First-principles data

Compound, Symmetry, System, Theory, Average distance d_avg from Ba to the 11 nearest atoms [Å], Average distance d_avg from Sr to the 11 nearest atoms [Å]
Cd2MgCaSrBaSb2As2, "Cm, monoclinic", "(2,2) superlattice", HSE06 hybrid DFT, 3.670, 3.620